Task: estimate the PBEsol ΔSCF on r2SCAN+rVV10 geometries result for a surface Hf atom (bonded to 6 O, and to O of the adsorbate; 1.5 Å below the adsorbate-free surface's top heavy atom; one of 2 alike) beside intact adsorbed Hf(OtBu)4 on OH-terminated m-HfO2(-111) (terminal OH: 2.3 nm⁻², bridging OH: 2.3 nm⁻²) (adsorbed at a surface density of 0.57 × 10¹⁴ per cm²) (remark: its lab check passed, but had no case like this; less sure for a transition metal in a compound).
Answer: E_B(Hf 4f7/2) − E_B(substrate Hf 4f7/2) -0.02 eV